First-principles data

Compound	Functional	Remark	log10 of the compensating charge concentration in cm⁻³
niobium-doped WS<sub>2</sub> with a dopant concentration of 10^17 cm⁻³, grown at 900 °C and anion share 0	HSE06 defect energies in mass action	an upper limit	12
WSe<sub>2</sub>–20% WS<sub>2</sub> solid solution with 10^20.7 cm⁻³ Nb doping, grown at 1100 °C (anion share 0.65)	VASP (PBEsol with hybrid band edges)	an upper limit	12
ZnTe–10% CdTe solid solution with 10^17.5 cm⁻³ As doping, grown at 500 °C (anion share 0)	VASP (PBEsol)	an upper limit	12
beryllium-doped BAs with a dopant concentration of 10^18.75 cm⁻³, grown at 900 °C with anion share 1 and a hydrogen partial pressure of 10^0 bar	our DFT code (r²SCAN)	an upper limit	12